When intermetallic Y5Ru (P4/mmm, No. 123) is calculated with r²SCAN, the shortest Y–Ru bond length is 2.96 Å and the d_NN(Y–Y) is 3.23 Å.
When Ca3Pd2Ag (Cmmm) is calculated with r²SCAN, the shortest Ca–Pd bond length is 3.03 Å and the shortest Ca–Ag bond length is 3.09 Å.
When the strontium rhenium chloride SrReCl6 (R-3, No. 148) is calculated with r2SCAN+rVV10, the shortest Re–Cl bond length is 2.36 Å and the shortest Sr–Cl bond length is 2.92 Å.
When CdTe (R-3m) is calculated with r2SCAN+rVV10, the shortest Cd–Te bond length is 2.83 Å.
We ran r2SCAN+rVV10 on C17H14O3S (P-1) and found that its shortest C–H bond length is 1.08 Å, its d_NN(C–C) is 1.37 Å, its shortest C–O bond length is 1.40 Å and its shortest O–S bond length is 1.43 Å.
When the potassium protactinium plutonium selenide K2PaPuSe4 (P2/m, No. 10) is calculated with r2SCAN+rVV10, the shortest Pa–Se bond length is 2.90 Å, the shortest Pu–Se bond length is 2.97 Å and the shortest K–Se bond length is 3.25 Å.
We ran r²SCAN on intermetallic Sc2AuAl (P4/mmm, No. 123) and found that its shortest Sc–Au bond length is 2.91 Å and its shortest Sc–Al bond length is 2.97 Å.
We ran r²SCAN on intermetallic Y10PtAl3 (P63/mmc, No. 194) and found that its shortest Y–Pt bond length is 2.82 Å and its shortest Y–Al bond length is 3.09 Å.
When Ca2Pd4As3 (I-4m2) is calculated with r²SCAN, the shortest Pd–As bond length is 2.38 Å and the shortest Ca–As bond length is 3.17 Å.
When the magnesium platinum silicide MgPt5Si (P4/mmm, No. 123) is calculated with r²SCAN, the shortest Pt–Si bond length is 2.44 Å and the shortest Mg–Pt bond length is 2.77 Å.
We ran r²SCAN on Ca4Mg3Ag (P4/mmm) and found that its shortest Ca–Ag bond length is 3.25 Å and its shortest Ca–Mg bond length is 3.41 Å.
We ran r²SCAN on Fr2BaNb2O7 (C2/m) and found that its shortest Nb–O bond length is 1.84 Å, its shortest Ba–O bond length is 2.84 Å and its shortest Fr–O bond length is 2.94 Å.
We ran r²SCAN on TiIn2 (P4/mmm) and found that its d_NN(In–In) is 2.87 Å and its shortest Ti–In bond length is 3.02 Å.
We ran r²SCAN on the lanthanum palladium silicide LaPdSi3 (I4mm, No. 107) and found that its shortest Pd–Si bond length is 2.44 Å and its shortest La–Si bond length is 3.18 Å.
When Y6C3Cl5 (C2/m) is calculated with r²SCAN, the shortest Y–C bond length is 2.42 Å and the shortest Y–Cl bond length is 2.67 Å.
We ran r²SCAN on the terbium dysprosium nitride Tb3DyN4 (Pm-3m, No. 221) and found that its shortest Dy–N bond length is 2.46 Å and its shortest Tb–N bond length is 2.46 Å.
When the barium molybdenum nitride Ba2MoN3 (Cmce, No. 64) is calculated with r²SCAN, the shortest Mo–N bond length is 1.84 Å and the shortest Ba–N bond length is 2.74 Å.
We ran r2SCAN+rVV10 on MgCd3Te4 (P-43m) and found that its shortest Mg–Te bond length is 2.78 Å and its shortest Cd–Te bond length is 2.82 Å.
We ran r²SCAN on intermetallic Pt6Ga8Al (R-3, No. 148) and found that its shortest Pt–Ga bond length is 2.50 Å and its shortest Pt–Al bond length is 2.59 Å.
When intermetallic Ni2CuZn (P4/mmm, No. 123) is calculated with r²SCAN, the shortest Ni–Cu bond length is 2.49 Å and the shortest Ni–Zn bond length is 2.49 Å.
We ran r2SCAN+rVV10 on Mg(BF4)2 (C2/c) and found that its shortest B–F bond length is 1.34 Å and its shortest Mg–F bond length is 1.95 Å.
We ran r²SCAN on the calcium niobium sulfide CaNb2S4 (Pbcm, No. 57) and found that its shortest Nb–S bond length is 2.46 Å and its shortest Ca–S bond length is 2.72 Å.
We ran r2SCAN+U on Co3OF5 (P21, No. 4) and found that its shortest Co–O bond length is 1.73 Å and its shortest Co–F bond length is 1.99 Å.
We ran r²SCAN on Nb3CSb (Cmcm, No. 63) and found that its shortest Nb–C bond length is 2.15 Å and its shortest Nb–Sb bond length is 2.87 Å.
When the scandium molybdenum boride ScMoB4 (Immm, No. 71) is calculated with r²SCAN, the d_NN(B–B) is 1.74 Å, the shortest Sc–B bond length is 2.43 Å and the shortest Mo–B bond length is 2.44 Å.
When the lanthanum manganese platinum antimonide La2MnPt4Sb3 (P-4m2, No. 115) is calculated with r²SCAN, the shortest Pt–Sb bond length is 2.60 Å, the shortest Mn–Pt bond length is 2.63 Å and the shortest La–Pt bond length is 3.42 Å.
We ran r2SCAN+rVV10 on the yttrium magnesium carbide Y3MgC3 (Pmma, No. 51) and found that its d_NN(C–C) is 1.32 Å, its shortest Mg–C bond length is 2.24 Å and its shortest Y–C bond length is 2.34 Å.
When intermetallic MgZrPd2Zn2 (P-3m1, No. 164) is calculated with r²SCAN, the shortest Pd–Zn bond length is 2.53 Å, the shortest Mg–Pd bond length is 2.90 Å and the shortest Zr–Zn bond length is 2.97 Å.
When Fe7W(PO4)12 (P1, No. 1) is calculated with r2SCAN+U, the shortest P–O bond length is 1.51 Å, the shortest W–O bond length is 1.89 Å and the shortest Fe–O bond length is 1.92 Å.
We ran r²SCAN on the palladium gallium sulfide Pd8Ga2S (C2/m, No. 12) and found that its shortest Pd–S bond length is 2.38 Å and its shortest Pd–Ga bond length is 2.45 Å.
We ran r²SCAN on Nb5Sn (Cmmm) and found that its d_NN(Nb–Nb) is 2.83 Å and its shortest Nb–Sn bond length is 2.89 Å.
We ran r²SCAN on the rubidium iron titanium sulfide RbFeTiS3 (Cmcm, No. 63) and found that its shortest Fe–S bond length is 2.25 Å, its shortest Ti–S bond length is 2.51 Å and its shortest Rb–S bond length is 3.29 Å.